Simulation summary

formula, case, method, remark, "ΔE_B(Zn 1s, initial state) with respect to the pristine-film Zn average [eV]", initial-state Zn 1s core-level binding energy shift relative to the same atom in the defect-free structure [eV]
amorphous InGaZnO4 cooled from the melt at 270 K/ps, "Zn atom (bonded to 5 O; to 4 O without the defect; 3.99 Å from the defect) at interstitial H (charge -1; as H on metal; nearest metals Zn at 1.6 Å, In at 1.8 Å, Zn at 3.0 Å, Ga at 3.2 Å and In at 3.3 Å)", DFT (r2SCAN), "not checked against measurements; a learned potential made the glass; usually not the lowest form at this charge; includes a lasting rearrangement of the glass; without the cell's charged background, about 0.2 eV higher per unit of positive charge; with the core hole its sign may differ", -0.74, -0.56
amorphous indium gallium zinc oxide with an atomic ratio of In:Ga:Zn = 1:1:4, "Zn atom (bonded to 4 O; 3.95 Å from the defect) at an O vacancy (charge +2; the missing O was bonded to 1 In and 3 Zn; nearest metals In at 2.0 Å, Zn at 2.4 Å, Zn at 2.4 Å, Zn at 2.5 Å and Zn at 3.1 Å)", DFT (r2SCAN), "not checked against measurements; a learned potential made the glass; without the cell's charged background, about 0.2 eV higher per unit of positive charge; with the core hole its sign may differ", -0.18, 0.13
amorphous In-Ga-Zn oxide (In:Ga:Zn = 5:1:6), "Zn atom (bonded to 4 O; 3.84 Å from the defect) at an O vacancy holding two H (charge 0; as two H on metals; the missing O was bonded to 2 In and 1 Ga; nearest metals Ga at 1.8 Å, In at 2.1 Å, Zn at 3.0 Å, In at 3.2 Å and Zn at 3.4 Å)", DFT (r2SCAN), not checked against measurements; a learned potential made the glass; includes a lasting rearrangement of the glass; with the core hole its sign may differ, -0.23, -0.08